First-principles data

At the DFT-r2SCAN level, an O atom (bonded to 2 In and 1 Ga; 2.78 Å from the defect) at an O vacancy holding one H (charge +1; as H on metal; the missing O was bonded to 3 In; nearest metals In at 2.0 Å, In at 2.2 Å, In at 2.2 Å, Ga at 3.0 Å and Zn at 3.1 Å) in amorphous In-Ga-Zn oxide (In:Ga:Zn = 4:2:3) (remark: not checked against measurements; a learned potential made the glass; without the cell's charged background, about 0.2 eV higher per unit of positive charge; with the core hole its sign may differ) shows an initial-state oxygen 1s core-electron binding energy minus its mean value in the film without defects of 0.04 eV and an initial-state chemical shift of the O 1s XPS binding energy from the same atom's defect-free value of 0.41 eV.
According to DFT-r2SCAN, an O atom (bonded to 2 In and 2 Zn; 3.07 Å from the defect) at an O vacancy holding one H (charge +1; as H on metal; the missing O was bonded to 2 Ga and 1 Zn; nearest metals Ga at 1.8 Å, Zn at 2.1 Å, Ga at 2.3 Å, Zn at 2.9 Å and In at 3.2 Å) in amorphous oxide with a metal composition of In:Ga:Zn = 2:1:2 (remark: not checked against measurements; a learned potential made the glass; without the cell's charged background, about 0.2 eV higher per unit of positive charge; with the core hole its sign may differ) has an initial-state oxygen 1s core-electron binding energy minus its mean value in the film without defects of 0.31 eV and an initial-state chemical shift of the O 1s XPS binding energy from the same atom's defect-free value of -0.03 eV.
At the DFT-r2SCAN level, an O atom (bonded to 1 In, 2 Ga and 1 Zn; 3.47 Å from the defect) at interstitial H (charge -1; as a hydroxyl; nearest metals Ga at 2.5 Å, Ga at 2.5 Å, Zn at 2.6 Å, Zn at 3.0 Å and In at 3.3 Å) in glassy InGaZnO4 (remark: not checked against measurements; a learned potential made the glass; it may ionize in a larger cell; metals trap two of the electrons, and in HSE06 such forms are almost never as stable as charge +1; includes a lasting rearrangement of the glass; without the cell's charged background, about 0.2 eV higher per unit of positive charge; with the core hole its sign may differ) shows an initial-state oxygen 1s core-electron binding energy minus its mean value in the film without defects of -0.12 eV and an initial-state chemical shift of the O 1s XPS binding energy from the same atom's defect-free value of 0.09 eV.
At the DFT-r2SCAN level, an O atom (neighbours Ga at 1.84 Å (which has 4 O), Ga at 1.86 Å (5 O), Zn at 1.92 Å (5 O)) in amorphous In-Ga-Zn oxide (In:Ga:Zn = 2:3:1) (defect-free, quenched sample 2) (remark: not checked against measurements; a learned potential made the glass) shows an initial-state oxygen 1s core-electron binding energy minus its mean value in the film without defects of -0.36 eV.